DFT-LDA run on AgCr4NiS8 [F-43m], on the lattice of AgCr4NiSe8 (remark: doubtful) finished: net moment = 0.6 μB per atom
DFT-LDA run on Fe5Ni [P4/mmm], -1.5% uniaxial strain along [001] (remark: not the ground state) finished: net moment = 2.1 μB per atom
DFT-LDA run on MgZrFe4 [F-43m] finished: net moment = 0.8 μB per atom
DFT-LDA run on Cr3WSb8 [P422], -1.2% biaxial strain in the (110) plane finished: net moment = 0.6 μB per atom